First-principles data

Calculations on AgAlS2 (space group P3m1) with SCAN (remark: doubtful: it includes the strain energy of another functional's geometry) yield an E − E(R-3m) of 26.13 meV per atom.
With r²SCAN+D3(BJ), we obtain for Bi2Te3 (space group #12) an E − E(R-3m) of 70.82 meV per atom.
With hybrid DFT (HSE06), we obtain for BSe (space group P63mc) (remark: doubtful: it includes the strain energy of another functional's geometry) an E − E(R-3m) of 991.0 meV per atom.
Calculations on Mg2SSe (space group P3m1) with DFT (LDA) yield an E − E(R-3m) of 59.61 meV per atom.
With hybrid DFT (HSE06), we obtain for CaMgSe2 (space group #123) (remark: doubtful: it includes the strain energy of another functional's geometry) an E − E(R-3m) of 46.64 meV per atom.
With LDA (VWN), we obtain for AuAlS2 (space group #49) (remark: doubtful: it includes the strain energy of another functional's geometry) an E − E(R-3m) of 84.16 meV per atom.
With HSE06+D3(BJ), we obtain for GaSe (space group #194) (remark: doubtful: it includes the strain energy of another functional's geometry) an E − E(R-3m) of 352.9 meV per atom.
With WC, we obtain for MgHgS2 (space group #115) (remark: doubtful: it includes the strain energy of another functional's geometry) an E − E(R-3m) of -34.07 meV per atom.
With AM05, we obtain for Al2CO (space group #122) an E − E(R-3m) of 44.46 meV per atom.
Calculations on Sb2S2Te (space group #160) with DFT (LDA) (remark: doubtful: it includes the strain energy of another functional's geometry) yield an E − E(R-3m) of -70.27 meV per atom.
With DFT (LDA), we obtain for CaMgS2 (space group #123) (remark: doubtful: it includes the strain energy of another functional's geometry) an E − E(R-3m) of 48.67 meV per atom.
Calculations on Bi2Se2Te (space group #160) with rev-vdW-DF2 yield an E − E(R-3m) of -39.95 meV per atom.
With RPA@r²SCAN, we obtain for MgCdO2 (space group R3m) an E − E(R-3m) of 93.25 meV per atom.
With WC, we obtain for Ba2STe (space group #160) (remark: doubtful: it includes the strain energy of another functional's geometry) an E − E(R-3m) of 51.01 meV per atom.
Calculations on Ca2SeTe (space group R3m) with AM05 (remark: doubtful: it includes the strain energy of another functional's geometry) yield an E − E(R-3m) of 71.07 meV per atom.
Calculations on SiP (space group P-3m1) with RPA@r²SCAN yield an E − E(R-3m) of 8.73 meV per atom.
With rSCAN, we obtain for ScAuS2 (space group #156) (remark: doubtful: it includes the strain energy of another functional's geometry) an E − E(R-3m) of 145.3 meV per atom.
Calculations on AgAlO2 (space group #122) with r²SCAN+D4 yield an E − E(R-3m) of 99.45 meV per atom.